formula  space group  functional  electric field gradient Vzz at Rb [×10²¹ V/m²]  Rb quadrupolar asymmetry parameter ηQ  magnitude of e²qQ/h at the Rb site [MHz]  Rb NQR frequency ν_NQR (highest line) [MHz]  electric field gradient Vzz at Pa [×10²¹ V/m²]  Pa quadrupolar asymmetry parameter ηQ
PaRbN2  R-3m  DFT-r2SCAN  -13.4  0.00  43.2  21.6  84.7  0.00